{"compound": "a-TiO2 with a surface OH coverage of 4.1 per nm²", "system": "reaction O-H* + Ru(tmm)(CO)3 → O-Ru(CO)3(tmm·H)* (Ru(tmm)(CO)3 = tricarbonyl(trimethylenemethane)ruthenium) at a full inhibitor layer of trimethoxy(propyl)silane (bound by Si(nPr)(OMe)3 + H* → SiC5H13O2* + CH4O; 2.0 per nm²), 1.46 nm² cell", "method": "ωB97M-V//r²SCAN+rVV10", "remark": "not checked against measurements; one patch of a glass that a learned potential made", "transition-state energy (relative to the separated reactants) [eV]": 1.39, "activation barrier (from the adsorbed state) [eV]": 2.11, "reaction energy (from the separated reactants to the adsorbed products) [eV]": -0.17}
{"compound": "a-HfO2 with a surface OH coverage of 6.7 per nm²", "system": "reaction O-H* + HfCp(NMe2)3 → O-Hf(C5H5)(NMe2)2* + HNMe2 (HfCp(NMe2)3 = (cyclopentadienyl)tris(dimethylamido)hafnium) at a full inhibitor layer of acetic acid (bound by AcOH + OH* → C2H3O2* + H2O; 6.7 per nm²), less one molecule per cell,, 1.19 nm² cell", "method": "rev-vdW-DF2//r²SCAN+rVV10", "remark": "not checked against measurements; a surface atom is drawn up, over an unknown barrier; from a constrained structure, not a true saddle; one patch of a glass that a learned potential made; the top may be a constrained point on the way into the layer", "transition-state energy (relative to the separated reactants) [eV]": 1.82, "shift of the transition-state energy by the inhibitor (inhibited less uninhibited surface, each at its best site) [eV]": 3.22}
{"compound": "a-SiO2 with a surface OH coverage of 4.1 per nm²", "system": "reaction [C11H19O2]* + Mo(CO)6 → [C11H19O2]Mo(CO)5* + CO at a full inhibitor layer of 2,2,6,6-tetramethyl-3,5-heptanedione (enol) (bound by Hthd + OH* → C11H19O2* + H2O; 1.4 per nm²), 1.45 nm² cell", "method": "HSE06-D3(BJ)//r²SCAN+rVV10", "remark": "not checked against measurements; an unconfirmed saddle; one patch of a glass that a learned potential made; the reference layer relaxed to a lower form; the slab has a lower form", "transition-state energy (relative to the separated reactants) [eV]": 1.52, "activation barrier (from the adsorbed state) [eV]": 2.11}
{"compound": "Ru(0001) (clean surface)", "system": "reaction HfCpCl3 → Hf(C5H5)Cl2* + Cl* (HfCpCl3 = trichloro(cyclopentadienyl)hafnium) at a full inhibitor layer of acetic acid (bound by AcOH → C2H3O2* + ½ H2; 7.6 per nm²), 1.57 nm² cell", "method": "optB88-vdW//r²SCAN+rVV10", "remark": "not checked against measurements; from a constrained structure, not a true saddle; the inhibitors move aside, over an unknown barrier", "transition-state energy (relative to the separated reactants) [eV]": 4.84, "activation barrier (from the adsorbed state) [eV]": 5.40, "shift of the transition-state energy by the inhibitor (inhibited less uninhibited surface, each at its best site) [eV]": 7.13}
{"compound": "clean (100) surface of TiN", "system": "reaction [C5H9O2]* + Ru(tmm)(CO)3 → [C5H9O2]Ru(tmm)(CO)2* + CO (Ru(tmm)(CO)3 = tricarbonyl(trimethylenemethane)ruthenium) at a full inhibitor layer of pivalic acid (bound by tBuCOOH → C5H9O2* + ½ H2; 3.9 per nm²), less one molecule per cell,, 1.78 nm² cell", "method": "r²SCAN+rVV10", "remark": "not checked against measurements; from a constrained structure, not a true saddle", "transition-state energy (relative to the separated reactants) [eV]": 5.20, "activation barrier (from the adsorbed state) [eV]": 5.66}
{"compound": "W(110) (clean surface)", "system": "reaction MeSO3H → CH3O3S* + H* (by C-H scission; MeSO3H = methanesulfonic acid), 1.13 nm² cell", "method": "optB88-vdW//r²SCAN+rVV10", "remark": "r2SCAN+rVV10 missed its lab check on barriers; a lower path may exist", "transition-state energy (relative to the separated reactants) [eV]": -0.36}
{"compound": "pristine C54-TiSi2(001)", "system": "reaction Hf(OiPr)4 → C12H27HfO4* + H* (by C-H scission; Hf(OiPr)4 = tetraisopropoxohafnium), 1.57 nm² cell", "method": "rev-vdW-DF2//r²SCAN+rVV10", "remark": "r2SCAN+rVV10 missed its lab check on barriers; the slab has a lower form", "transition-state energy (relative to the separated reactants) [eV]": -2.77}
{"compound": "Co(0001) (clean surface)", "system": "reaction Hf(NMe2)4 → C8H23HfN4* + H* (by C-H scission; Hf(NMe2)4 = tetrakis(dimethylamido)hafnium) at a full inhibitor layer of aniline (bound by aniline → C6H6N* + ½ H2; 2.0 per nm²), 1.47 nm² cell", "method": "rev-vdW-DF2//r²SCAN+rVV10", "remark": "not checked against measurements; an unconfirmed saddle; the inhibitors move aside, over an unknown barrier", "transition-state energy (relative to the separated reactants) [eV]": -0.27, "activation barrier (from the adsorbed state) [eV]": 0.70}